| compound | case | functional | remark | result |
|---|---|---|---|---|
| interfacial Cr in the Ru(0001)/Ti-TiN(111) coincidence interface (Ti-terminated TiN) | solute coverage 1 atom per 1.01 nm², 16:13 coincidence cell, 13.9° rotation, TiN strained 0.3% and 0.3% | r2SCAN meta-GGA | not checked against measurements; an idealized interface, with no sites tried inside the TiN; the conductor would break within itself first | fracture-surface segregation energy of a solute from a substitutional site in bulk Ru to the TiN fracture surface, negative if bound 0.45 eV |
| S at the CSL interface of Ru(0001) with two graphene layers | a single solute atom per 0.82 nm², 13:16 in-plane cell ratio, misoriented by 13.9°, graphene strained -1%/-1% | r2SCAN+rVV10 | not checked against measurements; an idealized interface, with no sites tried inside the graphene | free-surface segregation energy from a substitutional site in bulk Ru (negative if bound) (solute on the graphene fracture surface) 0.67 eV |
| Ni solute at the coincidence interface between Ru(0001) and Ti(0001) | Γ = 1/1.01 atoms/nm², 16:13 interface supercell, twisted by 13.9°, Ti lattice strained 2.2% and 2.2% | r2SCAN meta-GGA | not checked against measurements; an idealized interface, with no sites tried inside the Ti; the conductor would break within itself first | surface segregation energy of the solute at the Ti fracture surface relative to a substitutional site in bulk Ru (negative = favorable) -0.25 eV |